a 6-atom Co cluster on Rh(111), lowest flat-lying form by PBEsol → shortest Co-Co distance in the cluster 2.37 Å, shortest interatomic distance to Rh in the surface 2.38 Å, overall charge state of the cluster from Bader charge analysis 1.03 e, Hirshfeld net spin population N↑ − N↓ of the cluster 11.7 μB, adhesion energy relative to the free cluster frozen in its supported geometry (positive = bound) 14.72 eV
Co_5 cluster on α-cristobalite SiO2(101) functionalized with F at 4.9 per nm², lowest flat-lying form by r²SCAN+rVV10 (remark: the flat form isn't level) → shortest Co-Co distance in the cluster 2.22 Å, shortest interatomic distance to F in the surface 2.33 Å, overall charge state of the cluster from Bader charge analysis 0.15 e, Hirshfeld net spin population N↑ − N↓ of the cluster 10.9 μB, adhesion energy relative to the free cluster frozen in its supported geometry (positive = bound) 0.73 eV
2-atom Co cluster on bare distorted cubic TaN(100), lowest flat-lying form by PBEsol (remark: a soft, vacancy-free slab, unlike the real crystal) → shortest Co-Co distance in the cluster 2.32 Å, shortest interatomic distance to N in the surface 1.77 Å, overall charge state of the cluster from Bader charge analysis -0.32 e, Hirshfeld net spin population N↑ − N↓ of the cluster 1.2 μB, adhesion energy relative to the free cluster frozen in its supported geometry (positive = bound) 6.13 eV
a 3-atom Co cluster on bare NiAl(110), lowest flat-lying form by r²SCAN+rVV10 → shortest Co-Co distance in the cluster 2.39 Å, shortest interatomic distance to Ni in the surface 2.31 Å, overall charge state of the cluster from Bader charge analysis -0.98 e, Hirshfeld net spin population N↑ − N↓ of the cluster 6.0 μB, adhesion energy relative to the free cluster frozen in its supported geometry (positive = bound) 7.63 eV